Computed values

HSEsol gives a Cl atom occupying a B lattice site (Cl(B)) in Pt6Ba2BGe [R-3m, #166] (1 in every 4 substituted) a D(E) averaged from about 0.4 eV below to about 0.4 eV above E_F of 0.281 states/eV per atom.